Simulation summary

| crystal | symmetry | case | theory | remark | result |
|---|---|---|---|---|---|
| Ti3InN | R-3m | Bi substituting for Ti, 1 in 21 | LDA | doubtful: it includes the strain energy of another functional's geometry | substitution energy E<sub>sub</sub> 4.37 eV |
| SrMgPd<sub>5</sub>P<sub>2</sub> | P4/mmm, No. 123 | neutral Mg<sub>Sr</sub> defect, vs. pure elements, 36 atoms/cell | r2SCAN | - | formation energy 1.58 eV |